First-principles data

Calculations on Ga2Si2O7 (P-1) with DFT-r2SCAN yield an E_f of -2.56 eV atom⁻¹.

Calculations on Sr3Ni4As4 (Immm) with DFT-r2SCAN yield an E_f of -0.79 eV atom⁻¹.